Calculated properties

| Formula | Space group | Case | Method | Remark | Result |
|---|---|---|---|---|---|
| ordered In0.625Ga0.375Te | I4/mmm, no. 139 | v_Te⁰ defect (next to 1 Ga and 5 In), 32-atom supercell | MS-B86bl | - | DOS near EF (about ±0.4 eV) 0.408 states/eV per atom |
| CrSb3S8 | R-3m, no. 166 | - | DFT (LDA) | - | DOS near EF (about ±0.4 eV) 0.428 states/eV per atom |
| InGa3PAs3 | Pmm2, no. 25 | v_P⁰ defect, 32-atom supercell | Hartree-Fock | - | total spin magnetic moment of the cell 1 μB; maximum atom-resolved spin moment 0.170 μB |
| VCr3 | Cmcm, no. 63 | Va_V⁰ defect, vanadium-rich, 32 atoms/cell | r2SCAN+rVV10 | - | E_f 4.18 eV |
| WReSeS3 | - | ultrathin sheet | DFT-r2SCAN | doubtful: the cell and its end members may not have kept one structure | mixing energy relative to isostructural WReS4 and WReSe4 sheets -8.657 meV per atom |
| Cs2NaVO4 | P21/m, no. 11 | - | DFT (LDA) | - | calculated largest energy gap near the Fermi level 3.926 eV; calculated HOMO-LUMO energy gap ΔEHL 3.926 eV |
| HoAu2 | I4/mmm, no. 139 | (001) facet, film thickness 4.5 Å | DFT-HSE06 | doubtful: it includes the strain energy of another functional's geometry | γ_surf 1.10 J m-2 |
| EuPdGe3 | I4mm, no. 107 | - | DFT-HSE06 | - | maximum atom-resolved spin moment 6.944 μB |
| In5GaTe4Se2 | P3m1 | neutral Te vacancy (site 4 of 4), 36-atom cell | DFT-HSE06 | - | DOS near EF (about ±0.4 eV) 0.294 states/eV per atom |
| Ta3Si2 | P4/mbm | - | PET-OMAD-S (machine-learned potential) | - | compression modulus 204 GPa |
| In2Te | - | (110)-oriented film, roughly 12 angstroms thick | DFT-r2SCAN | - | work function Φ 4.24 eV |
| Zr3Te | P4/mmm, no. 123 | (110) facet, film thickness 5.2 Å | DFT-PBEsol | - | γ_surf 1.30 J m-2 |
| Hf4Pd | I4/mmm, no. 139 | (110) facet, film thickness 4.5 Å | BLYP | - | DOS near EF (about ±0.2 eV) 1.067 states/eV per atom |
| ScHfRuCo | F-43m, no. 216 | - | BLYP | - | DOS near EF (about ±0.4 eV) 0.513 states/eV per atom |
| Y6Te3Se2 | C2/m, no. 12 | P_Se defect, substituted fraction x = 1/6 | DFT-r2SCAN | - | lattice constant a 7.180 Å; cell parameter along the b axis 4.146 Å; unit-cell parameter c 20.94 Å; average distance from the dopant site to its 6 nearest neighbors 2.781 Å; relative change in mean atomic volume -0.193 % |
| Ta4Pt4Si3Ge | Cm, no. 8 | - | r2SCAN+SOC | - | DOS near EF (about ±0.4 eV) 0.313 states/eV per atom; mixing energy relative to TaPtGe and TaPtSi in the P21/m structure 5.574 meV per atom |
| TaCu2Zn3 | P4/mmm, no. 123 | - | DFT (LDA) | - | DOS near EF (about ±0.4 eV) 0.348 states/eV per atom |
| GaGeS3 | P-31m, no. 162 | - | BEEF-vdW | - | absorption edge at α = 10 μm⁻¹ 2.173 eV; reflectance (589 nm) 33.41 %; real part of the complex refractive index at 589 nm 3.718; optical constant k at λ = 589 nm 0.277; real part of the complex refractive index at 193 nm 2.228; optical constant k at λ = 193 nm 1.943 |
| Sc4RuAg3 | P4/mmm, no. 123 | (110) facet, film thickness 9.2 Å | PET-MAD-S 1.6 (machine-learned potential) | - | γ_surf 1.44 J m-2 |
| Sc2Rh4Pt2B | I4/mmm, no. 139 | - | DFT-PBEsol | - | DOS near EF (about ±0.4 eV) 0.625 states/eV per atom |
| V3WAl2C2 | P3m1, no. 156 | (11-20) facet, film thickness 5.8 Å | DFT-r2SCAN | - | average nearest-neighbor distance 2.133 Å; slab thickness between the outermost nuclei 4.639 Å; smallest interatomic separation 1.924 Å |
| ordered AlAs0.875Sb0.125 | Pmm2, no. 25 | - | mBJ | - | calculated largest energy gap near the Fermi level 1.645 eV; calculated HOMO-LUMO energy gap ΔEHL 1.645 eV |
| CaPd2Au4 | I4/mmm, no. 139 | Cd_Au defect, substituted fraction x = 1/16 | PET-MAD-S 1.6 (machine-learned potential) | - | substitution energy -0.37 eV |
| CoAsO4 | Pnc2, no. 30 | Ge_As defect, substituted fraction x = 1/4 | DFT-HSE06 | doubtful | calculated largest energy gap near the Fermi level 1.523 eV |
| CdAl4Sb4S | R3m, no. 160 | - | WC | doubtful: it includes the strain energy of another functional's geometry | E_form -0.25 eV atom⁻¹ |
| Au3Sn4 | - | (100)-oriented film, ~8 Å thick, indexed on the ordered crystal's axes, outermost Sn replaced by Ge | DFT-r2SCAN | doubtful | DOS near EF (about ±0.2 eV) 0.316 states/eV per atom |
| Pd2Au2Cu | C2/m, no. 12 | - | BEEF-vdW | doubtful: it includes the strain energy of another functional's geometry | E_form -0.08 eV atom⁻¹ |
| SrTl2P2 | C2/m, no. 12 | - | DFT-r2SCAN | - | lattice constant a 7.331 Å; cell parameter along the b axis 4.233 Å; unit-cell parameter c 9.326 Å; calculated density 6.639 g/cm³; average nearest-neighbor distance 2.788 Å; average distance d_avg from P to the 3 nearest atoms 2.711 Å |
| Ta2PtAl3 | R-3m, no. 166 | v_Pt⁰ defect, 24-atom simulation cell, with respect to the elemental phases | SCAN | doubtful: it includes the strain energy of another functional's geometry | E_f 4.10 eV |
| Cs2SrPb2Se4 | C2/m, no. 12 | - | BEEF-vdW | - | calculated electronic band gap 1.23 eV |
| Co3Ni | Pmmn, no. 59 | (001) facet, film thickness 12.8 Å | DFT-PBEsol | - | magnetic moment 1.42 μB per atom |
| IrNi5 | Amm2, no. 38 | v_Ir⁰ defect, 36-atom supercell | PBEsol+DMFT | - | largest screened d-shell local moment in the paramagnetic phase 0.416 μB; max. instantaneous d moment 1.064 μB |